Simulation summary

Calculations on As substituting for S in a sheet of TiSSe (14.3% As) with DFT-PBE yield an electron work function of 5.70 eV.

Calculations on VMo3 [Cmmm] with DFT-PBEsol yield a frequency of the lowest Γ-point optical mode (negative values denote imaginary frequencies) of 120.5 cm-1.

With DFT-PBE, we obtain for the (110) IrCo2Ni surface [Pmmm] (4.2 Å film) (remark: not the ground state) an electron work function of 5.08 eV.

Calculations on the (10-10) surface of PtPdSi [P-62m] (16.7 Å film) with DFT-PBEsol yield an electron work function of 4.95 eV.

With PBEsol+D3(BJ), we obtain for the (100) MgPbO2 surface [P4/nmm] (6.4 Å film) a computed minimum direct band gap of 2.156 eV.

With PET-OMAD-S (machine-learned potential), we obtain for TiVGeSi3 [C2] a frequency of the lowest Γ-point optical mode (negative values denote imaginary frequencies) of 160.7 cm-1.

With DFT-PBE, we obtain for the (11-20) ordered InP0.4As0.6 surface [R3m] (6.5 Å film) an E_surf of 0.52 J m-2.

Calculations on a free-standing 2D crystal of NbWS4 with DFT (LDA) yield a unit-cell parameter a of 3.217 angstrom, a unit cell dimension b of 5.585 angstrom, an average nearest-neighbor distance of 2.401 angstrom, a geometric thickness (center to center of the outermost atoms) of 3.116 angstrom and a S–neighbour distance averaged over the 3 closest atoms of 2.416 angstrom.

With PET-OMat-S (machine-learned potential), we obtain for Ta3Nb2WC6 [P-62m] a VRH shear modulus G of 137.5 GPa, a modulus of elasticity (Hill average) of 356.1 GPa, a highest zone-center phonon frequency of the computed cell of 663.9 cm-1, a ΔH_mix relative to TaNbC2 (P-6m2) and TaWC2 (P-6m2) of 3.578 meV per atom, a VRH Poisson's ratio of 0.295 and a longitudinal sound velocity v_l (polycrystalline) of 6.310 km s⁻¹.

Calculations on a Rb-for-Ba substitution (Rb_Ba) (10-fold site) in Ba7Ga4As9 [Pmmn] (1 in 14) with DFT-PBEsol yield a unit-cell parameter a of 10.14 angstrom, a unit cell dimension b of 16.87 angstrom, a c-axis length of 6.686 angstrom, a ⟨d_NN⟩ (dopant site, 10-fold coordination) of 3.292 angstrom and a change in average atomic volume of -0.463 %.

Calculations on PtPd2NiSi4 [Pm] with r2SCAN+rVV10 (remark: doubtful: it includes the strain energy of another functional's geometry) yield a formation energy per atom of -0.55 eV atom⁻¹.

Calculations on the (100) InBAlAs3 surface [Imm2] (3.8 Å film) with DFT-PBEsol yield an E_surf of 0.55 J m-2.